DFT results

indium gallium oxide (amorphous, 1 In per 2 Ga), O atom (bonded to 2 In and 2 Ga; 3.95 Å from the defect) at an O vacancy (charge +2; the missing O was bonded to 2 In and 2 Ga; nearest metals Ga at 2.3 Å, In at 2.4 Å, Ga at 2.4 Å, In at 2.4 Å and Ga at 3.3 Å)
functional: r²SCAN
remark: not checked against measurements; a learned potential made the glass; without the cell's charged background, about 0.2 eV higher per unit of positive charge; with the core hole its sign may differ
initial-state O 1s binding-energy shift (relative to its element's mean in the defect-free film): 0.71 eV
initial-state O 1s binding-energy shift (relative to the same atom without the defect): 0.07 eV

indium gallium oxide (amorphous, 2 In per 1 Ga), O atom (bonded to 1 In and 2 Ga; 2.79 Å from the defect) at interstitial H (charge -1; as H on metal; nearest metals In at 1.8 Å, In at 2.0 Å, Ga at 2.4 Å, Ga at 3.3 Å and Ga at 3.6 Å)
functional: r²SCAN
remark: not checked against measurements; a learned potential made the glass; usually not the lowest form at this charge; without the cell's charged background, about 0.2 eV higher per unit of positive charge; with the core hole its sign may differ
initial-state O 1s binding-energy shift (relative to its element's mean in the defect-free film): 0.12 eV
initial-state O 1s binding-energy shift (relative to the same atom without the defect): 0.04 eV

amorphous Ga-Zn oxide (Ga:Zn = 2:1), O atom (neighbours Ga at 1.81 Å (which has 4 O), Ga at 1.87 Å (4 O), Ga at 1.92 Å (5 O)), defect-free, quenched sample 7
functional: r²SCAN
remark: not checked against measurements; a learned potential made the glass
initial-state O 1s binding-energy shift (relative to its element's mean in the defect-free film): -0.15 eV

indium gallium oxide (amorphous, 1 In per 5 Ga), O atom (bonded to 2 In and 1 Ga; 2.77 Å from the defect) at an O vacancy holding two H (charge 0; as two H on metals; the missing O was bonded to 3 Ga; nearest metals Ga at 2.0 Å, Ga at 2.1 Å, Ga at 2.5 Å, Ga at 3.4 Å and In at 3.5 Å)
functional: r²SCAN
remark: not checked against measurements; a learned potential made the glass; with the core hole its sign may differ
initial-state O 1s binding-energy shift (relative to its element's mean in the defect-free film): -0.74 eV
initial-state O 1s binding-energy shift (relative to the same atom without the defect): 0.18 eV

In-Ga-Zn oxide (amorphous, 1:1:2 metal atomic ratio), O atom (bonded to 1 Ga and 2 Zn; 3.74 Å from the defect) at an O vacancy holding two H (charge +2; as one H on metal and a hydroxyl; the missing O was bonded to 1 Ga and 2 Zn; nearest metals Ga at 1.9 Å, Zn at 2.0 Å, Zn at 2.5 Å, Ga at 3.3 Å and Zn at 3.4 Å)
functional: r²SCAN
remark: not checked against measurements; a learned potential made the glass; without the cell's charged background, about 0.2 eV higher per unit of positive charge; with the core hole its sign may differ
initial-state O 1s binding-energy shift (relative to its element's mean in the defect-free film): 0.45 eV
initial-state O 1s binding-energy shift (relative to the same atom without the defect): 0.45 eV

In-Ga-Zn oxide (amorphous, 4:1:1 metal atomic ratio), O atom (bonded to 4 In; 3.92 Å from the defect) (the higher in shift of 2 such) at two interstitial H from a split H2 (charge 0; as one H on metal and a hydroxyl; the metals nearest to either H are In at 1.8 Å, In at 2.6 Å, In at 2.6 Å, In at 2.6 Å and In at 2.7 Å)
functional: r²SCAN
remark: not checked against measurements; a learned potential made the glass; with the core hole its sign may differ
initial-state O 1s binding-energy shift (relative to its element's mean in the defect-free film): 0.23 eV
initial-state O 1s binding-energy shift (relative to the same atom without the defect): -0.02 eV

indium gallium oxide (amorphous, 1 In per 1 Ga), O atom (bonded to 2 In and 1 Ga; 2.99 Å from the defect) at interstitial H (charge -1; as H on metal; nearest metals Ga at 1.5 Å, Ga at 1.7 Å, Ga at 2.9 Å, In at 3.0 Å and In at 3.3 Å)
functional: r²SCAN
remark: not checked against measurements; a learned potential made the glass; usually not the lowest form at this charge; without the cell's charged background, about 0.2 eV higher per unit of positive charge; with the core hole its sign may differ
initial-state O 1s binding-energy shift (relative to its element's mean in the defect-free film): -0.43 eV
initial-state O 1s binding-energy shift (relative to the same atom without the defect): -0.22 eV

amorphous In-Ga-Zn oxide (In:Ga:Zn = 1:1:4), O atom (bonded to 4 Zn; 3.71 Å from the defect) at an O vacancy holding one H (charge +1; as H on metal; the missing O was bonded to 1 Ga and 2 Zn; nearest metals Ga at 1.8 Å, Zn at 2.1 Å, Zn at 2.8 Å, Zn at 3.2 Å and Zn at 3.3 Å)
functional: r²SCAN
remark: not checked against measurements; a learned potential made the glass; without the cell's charged background, about 0.2 eV higher per unit of positive charge; with the core hole its sign may differ
initial-state O 1s binding-energy shift (relative to its element's mean in the defect-free film): 0.27 eV
initial-state O 1s binding-energy shift (relative to the same atom without the defect): 0.06 eV

indium zinc oxide (amorphous, 1 In per 1 Zn), O atom (neighbours Zn at 1.95 Å (which has 4 O), Zn at 1.95 Å (4 O), In at 2.08 Å (6 O), In at 2.53 Å (5 O); 2.95 Å from the defect) at an O vacancy holding one H (charge -1; as H on metal; the missing O was bonded to 1 In and 2 Zn; nearest metals Zn at 1.7 Å, Zn at 1.9 Å, In at 2.1 Å, Zn at 3.3 Å and Zn at 3.5 Å)
functional: r²SCAN
remark: not checked against measurements; a learned potential made the glass; it may ionize in a larger cell; metals trap two of the electrons, and in HSE06 such forms are almost never as stable as charge +1; without the cell's charged background, about 0.2 eV higher per unit of positive charge; with the core hole its sign may differ
initial-state O 1s binding-energy shift (relative to its element's mean in the defect-free film): 0.02 eV
initial-state O 1s binding-energy shift (relative to the same atom without the defect): 0.41 eV

In-Ga-Zn oxide (amorphous, 3:1:1 metal atomic ratio), O atom (bonded to 3 In and 1 Zn; 3.44 Å from the defect) at an O vacancy with one H 3.9 Å away (charge -1; as H on metal; the missing O was bonded to 2 In and 1 Zn; the metals nearest to the vacant site are Ga at 1.1 Å, Zn at 1.8 Å, Zn at 2.0 Å, In at 3.3 Å and Zn at 3.4 Å)
functional: r²SCAN
remark: not checked against measurements; a learned potential made the glass; it may ionize in a larger cell; metals trap two of the electrons, and in HSE06 such forms are almost never as stable as charge +1; without the cell's charged background, about 0.2 eV higher per unit of positive charge; with the core hole its sign may differ
initial-state O 1s binding-energy shift (relative to its element's mean in the defect-free film): -0.21 eV
initial-state O 1s binding-energy shift (relative to the same atom without the defect): -0.09 eV

gallium zinc oxide (amorphous, 5 Ga per 1 Zn), O atom (bonded to 3 Ga; 3.09 Å from the defect) at interstitial H (charge +1; as a hydroxyl; nearest metals Ga at 2.3 Å, Ga at 2.4 Å, Ga at 2.7 Å, Ga at 2.9 Å and Ga at 3.0 Å)
functional: r²SCAN
remark: not checked against measurements; a learned potential made the glass; without the cell's charged background, about 0.2 eV higher per unit of positive charge; with the core hole its sign may differ
initial-state O 1s binding-energy shift (relative to its element's mean in the defect-free film): 0.30 eV
initial-state O 1s binding-energy shift (relative to the same atom without the defect): 0.20 eV

InGaZnO4 in the amorphous state, O atom (bonded to 3 In and 1 Ga; 3.62 Å from the defect) at an O vacancy with one H 2.3 Å away (charge +1; as H on metal; the missing O was bonded to 1 In, 1 Ga and 2 Zn; the metals nearest to the vacant site are Ga at 2.0 Å, Zn at 2.2 Å, Zn at 2.4 Å, In at 3.0 Å and Ga at 3.1 Å)
functional: r²SCAN
remark: not checked against measurements; a learned potential made the glass; without the cell's charged background, about 0.2 eV higher per unit of positive charge; with the core hole its sign may differ
initial-state O 1s binding-energy shift (relative to its element's mean in the defect-free film): 0.36 eV
initial-state O 1s binding-energy shift (relative to the same atom without the defect): -0.01 eV